We ran non-SCC DFTB (tight binding) on β-SiC and found that its energy relative to the P63mc phase is -5.36 meV/atom.
When zinc-blende CdS (No. 216) is calculated with PET-MAD-S 1.6 (machine-learned potential), the energy relative to the P63mc phase is 2.74 meV/atom.
When 15R-ZnS is calculated with PET-OMat-S (machine-learned potential), the energy relative to the P63mc phase is 0.36 meV/atom.
When MoN (No. 194) is calculated with PW91 (remark: doubtful: it includes the strain energy of another functional's geometry), the energy relative to the P63mc phase is 12.95 meV/atom.
We ran revPBE on zinc-blende WN (remark: doubtful: it includes the strain energy of another functional's geometry) and found that its energy relative to the P63mc phase is 364.4 meV/atom.
When ordered ZnS0.5Se0.5 (No. 160) is calculated with PBE+D3(BJ), the energy relative to the P63mc phase is -2.35 meV/atom.
When MgS (No. 160) is calculated with PBEsol, the energy relative to the P63mc phase is -1.36 meV/atom.
When tetragonal AgI is calculated with LDA (remark: doubtful: it includes the strain energy of another functional's geometry), the energy relative to the P63mc phase is 5.61 meV/atom.
We ran MACE-MPA-0 (machine-learned potential) on wurtzite SnC (started as wurtzite) and found that its energy relative to the P63mc phase is 0.55 meV/atom.
When GaN (No. 187) is calculated with PBEsol+D3(BJ) (remark: doubtful: it includes the strain energy of another functional's geometry), the energy relative to the P63mc phase is 543.1 meV/atom.
When SnS2 (P63/mmc) is calculated with LDA (remark: doubtful: it includes the strain energy of another functional's geometry), the energy relative to the P63mc phase is 272.1 meV/atom.